Simulation summary

Q: What does ωB97X-D3(BJ) give for the protonolysis channel of the gas-phase TaCl<sub>5</sub> + (CH<sub>3</sub>)<sub>3</sub>CNH<sub>2</sub> reaction leading to Ta((CH<sub>3</sub>)<sub>3</sub>CNH)Cl<sub>4</sub> + HCl?
A: The Ta-Cl distance (reacting bond in the first reactant) is 2.27 Å, the Ta-Cl Mayer bond order (reacting bond in the first reactant) is 1.22, the Hirshfeld charge on the Ta in the first reactant is 0.61 e, the H-N distance (reacting bond in the second reactant) is 1.02 Å and the H-N Mayer bond order (reacting bond in the second reactant) is 0.99.

Task: estimate the LAK ΔSCF on r2SCAN geometries result for a Zn atom (neighbours O at 1.87, 1.89, 2.13 and 2.18 Å; nearest metal Zn at 2.85 Å; 2.38 Å from the defect) at an O vacancy (charge +2; the missing O was bonded to 1 In, 2 Ga and 1 Zn; nearest metals In at 2.2 Å, Zn at 2.4 Å, Ga at 2.5 Å, Ga at 2.8 Å and In at 3.1 Å) in non-crystalline InGaZnO<sub>4</sub> formed by cooling at 3 kelvin per picosecond (remark: not checked against measurements; a learned potential made the glass; without the cell's charged background, about 0.2 eV higher per unit of positive charge).
Answer: core-level Zn 2p binding-energy shift (relative to its element's mean in the defect-free film) 0.55 eV